Simulation summary

DFT (PBEsol) predicts that ordered In<sub>0.4</sub>Ga<sub>0.2</sub>Al<sub>0.4</sub>P (R3m, #160) (-1% biaxial strain in the (10-10) plane) has a cell volume per atom of 22.0 Å³ per atom. DFT (PBEsol) gives Hf2 O1 P2 Ti1 (I4/mmm, #139) a cell volume per atom of 15.4 Å³ per atom. DFT (PBEsol) predicts that layered LiTiO<sub>2</sub> has a cell volume per atom of 8.9 Å³ per atom. optB88-vdW predicts that Al1 As2 In2 N1 (P3m1, #156) (at 4.5 GPa) has a cell volume per atom of 21.6 Å³ per atom. PET-OMat-S (machine-learned potential) gives C3 Hf4 N1 (R-3m, #166) (-2.4% biaxial strain in the (11-20) plane) a cell volume per atom of 11.9 Å³ per atom. PET-OMat-S (machine-learned potential) predicts that ordered LaNi<sub>4</sub>Al<sub>0.5</sub>Ga<sub>0.5</sub> (P-6m2, #187) has a cell volume per atom of 15.0 Å³ per atom. DFT-LDA predicts that In4TeSe2S (Fmm2) (-1.5% biaxial strain in the (001) plane) has a cell volume per atom of 25.6 Å³ per atom. MACE-MPA-0 (machine-learned potential) gives ordered MgHf<sub>0.5</sub>Zr<sub>0.5</sub>O<sub>3</sub> (P4/mmm, #123) a cell volume per atom of 13.8 Å³ per atom. r²SCAN+rVV10 predicts that B2 O7 Sc2 Sr1 (R32, #155) has a cell volume per atom of 16.5 Å³ per atom. DFT (PBE) gives In1 Li3 O2 (Cmme, #67) a cell volume per atom of 14.9 Å³ per atom. PET-OMAD-S (machine-learned potential) gives Rb2InCuCl6 (Fm-3m) (+2.4% biaxial strain in the (001) plane) a cell volume per atom of 25.5 Å³ per atom. r2SCAN meta-GGA predicts that Mo1 Nb2 Si6 (C222, #21) (-0.75% biaxial strain in the (001) plane) has a cell volume per atom of 14.0 Å³ per atom.